Computed values

At the Boltzmann equation in r2SCAN level, Cs5Te3 in I4/m shows an average phonon linewidth-to-frequency ratio at 300 K from the Boltzmann transport equation with r2SCAN of 7.66 %.
According to Boltzmann equation in r2SCAN, stannite-type ZnCu2GeTe4 (temperature: 300) has an average phonon linewidth-to-frequency ratio at 300 K from the Boltzmann transport equation with r2SCAN of 1.12 % and a wave-like tunneling fraction of the lattice thermal conductivity at 300 K from the Boltzmann transport equation with r2SCAN of 0.91 %.
According to Boltzmann equation in r2SCAN, ordered Hf0.875Ti0.125O2 in P-1, #2 has an average phonon linewidth-to-frequency ratio at 300 K from the Boltzmann transport equation with r2SCAN of 1.78 %.
At the Boltzmann equation in r2SCAN level, Rb2TeS4 in P21/c (temperature: 300) shows an average phonon linewidth-to-frequency ratio at 300 K from the Boltzmann transport equation with r2SCAN of 13.99 %.
At the Boltzmann equation in r2SCAN level, SnMnO4 in I4_1md, #109 (temperature: 300) shows an average phonon linewidth-to-frequency ratio at 300 K from the Boltzmann transport equation with r2SCAN of 1.07 % and a wave-like tunneling fraction of the lattice thermal conductivity at 300 K from the Boltzmann transport equation with r2SCAN of 2.19 %.
According to Boltzmann equation in r2SCAN+rVV10, Bi2AgSe3Cl in P2_1/m, #11 has an average phonon linewidth-to-frequency ratio at 300 K from the Boltzmann transport equation with r2SCAN of 8.87 %.
At the Boltzmann equation in r2SCAN level, lanarkite (Pb2O5S) shows an average phonon linewidth-to-frequency ratio at 300 K from the Boltzmann transport equation with r2SCAN of 23.65 %.
According to Boltzmann equation in r2SCAN+rVV10, GaY2S in Cmcm, #63 (temperature: 300, grain: 1) has an average phonon linewidth-to-frequency ratio at 300 K from the Boltzmann transport equation with r2SCAN of 1.16 % and a wave-like tunneling fraction of the lattice thermal conductivity at 300 K from the Boltzmann transport equation with r2SCAN of 1.14 %.
According to Boltzmann equation in r2SCAN, rock-salt LiCl in Fm-3m, #225 has an average phonon linewidth-to-frequency ratio at 300 K from the Boltzmann transport equation with r2SCAN of 20.39 %.
At the Boltzmann equation in r2SCAN level, Sr4Al6O12Se in I-43m shows an average phonon linewidth-to-frequency ratio at 300 K from the Boltzmann transport equation with r2SCAN of 3.71 %.
At the Boltzmann equation in r2SCAN level, ordered InSb0.125As0.875 in F-43m, #216 (temperature: 300, grain: 2) shows an average phonon linewidth-to-frequency ratio at 300 K from the Boltzmann transport equation with r2SCAN of 1.10 %.
According to Boltzmann equation in r2SCAN, In5Y3O12 in Ia-3d, #230 has an average phonon linewidth-to-frequency ratio at 300 K from the Boltzmann transport equation with r2SCAN of 4.90 %.
According to Boltzmann equation in r2SCAN, NaMn2P3O11 in C2/c, #15 (temperature: 300) has an average phonon linewidth-to-frequency ratio at 300 K from the Boltzmann transport equation with r2SCAN of 4.75 % and a wave-like tunneling fraction of the lattice thermal conductivity at 300 K from the Boltzmann transport equation with r2SCAN of 38.58 %.
At the Boltzmann equation in r2SCAN+rVV10 level, Ag4TeSe5 in Pm (temperature: 300) shows an average phonon linewidth-to-frequency ratio at 300 K from the Boltzmann transport equation with r2SCAN of 24.81 %.
According to Boltzmann equation in r2SCAN, AgGdTe2 in P-42_1m, #113 (temperature: 300, grain: 20) has an average phonon linewidth-to-frequency ratio at 300 K from the Boltzmann transport equation with r2SCAN of 5.97 % and a wave-like tunneling fraction of the lattice thermal conductivity at 300 K from the Boltzmann transport equation with r2SCAN of 15.84 %.
According to Boltzmann equation in r2SCAN+rVV10, AgCsTe2 in C2/m, #12 has an average phonon linewidth-to-frequency ratio at 300 K from the Boltzmann transport equation with r2SCAN of 6.88 %.
According to Boltzmann equation in r2SCAN, ZnCa4O5 in I4, #79 has an average phonon linewidth-to-frequency ratio at 300 K from the Boltzmann transport equation with r2SCAN of 11.60 %.
According to Boltzmann equation in r2SCAN, La3Ge2Cl in C2/m (temperature: 300) has an average phonon linewidth-to-frequency ratio at 300 K from the Boltzmann transport equation with r2SCAN of 1.11 %.
At the Boltzmann equation in r2SCAN level, Ag2HgSI2 in Cmc21 shows an average phonon linewidth-to-frequency ratio at 300 K from the Boltzmann transport equation with r2SCAN of 10.77 %.
According to Boltzmann equation in r2SCAN+rVV10, CaAg2S2 in P-3m1 has an average phonon linewidth-to-frequency ratio at 300 K from the Boltzmann transport equation with r2SCAN of 12.21 %.
At the Boltzmann equation in r2SCAN level, TlTeI3 in P1, #1 shows an average phonon linewidth-to-frequency ratio at 300 K from the Boltzmann transport equation with r2SCAN of 20.83 %.
At the Boltzmann equation in r2SCAN+rVV10 level, Y2PbTe in P4/mmm (temperature: 300) shows an average phonon linewidth-to-frequency ratio at 300 K from the Boltzmann transport equation with r2SCAN of 0.58 % and a wave-like tunneling fraction of the lattice thermal conductivity at 300 K from the Boltzmann transport equation with r2SCAN of 0.47 %.
According to Boltzmann equation in r2SCAN, NbTlTeO6 in Ima2, #46 has an average phonon linewidth-to-frequency ratio at 300 K from the Boltzmann transport equation with r2SCAN of 18.27 %.
At the Boltzmann equation in r2SCAN level, ordered Hg0.8Zn0.2Se in R3m, #160 shows an average phonon linewidth-to-frequency ratio at 300 K from the Boltzmann transport equation with r2SCAN of 14.20 %.